[DFT-PBEsol] B2 Ga1 In1 N4 (Amm2, #38): transverse elastic wave velocity in the polycrystal = 4.539 km/s, Debye characteristic temperature from elastic data = 718.5 K